Computed values

monoclinic MoWPt₄Pd₄ (#10) (superlattice period 1 + 1) was studied in PBEsol, where its formation energy per atom equals -0.24 eV atom⁻¹.

Within rVV10, a nanosheet of Mg₂Ga₂S₅ (two stacked monolayers, same orientation, sulfur above deeper-lying sulfur) is found to have an E_vac − E_CBM of 4.64 eV.